DFT results

N vacancy near the interface of SiO₂ on Si₃N₄, 5.0 Å deep in the a-Si₃N₄ layer measured from interface 2, bonded to 3 Si
functional: DFT-HSE06
remark: one site in one model; a metastable level; the glass itself may hold the carrier; this method missed its lab check; includes rebonding
charge transition level above the a-Si₃N₄ VBM for 0 → -1, at the fixed geometry of the initial charge state: 3.28 eV
relaxation energy after the vertical transition from charge 0 to -1: 2.33 eV
ΔQ (0/-1): 6.1 amu^½ Å